We ran GGA-PBEsol on orthorhombic In2W2BC in Amm2 (in the unit cell of W2Al2BC) and found that its mean distance to the nearest neighbour is 2.078 Å and its mean distance from the In site to its first shell of neighbours is 2.316 Å.

We ran PBE+D3(BJ) on hexagonal InTe in P6_3/mmc (in the unit cell of InSe) and found that its mean distance to the nearest neighbour is 2.726 Å and its mean distance from the Te site to its 3 nearest neighbours is 2.771 Å.

When orthorhombic PdNiMn2 in Pmmm (in the unit cell of Mn2PtPd) is calculated with GGA-PBE, the mean distance to the nearest neighbour is 2.673 Å and the mean distance from the Ni site to its 12 nearest neighbours is 2.719 Å.

When a 2D form of GeI2 is calculated with GGA-PBEsol, the mean distance to the nearest neighbour is 2.978 Å, the height between the outermost atoms is 3.464 Å, the lattice constant a is 4.196 Å and the mean distance from the Ge site to its 6 nearest neighbours is 2.978 Å.